Calculated properties

We ran r2SCAN on chalcopyrite CdSiAs2 [I-42d, tetragonal] and found that its electron effective mass is 0.08 m0.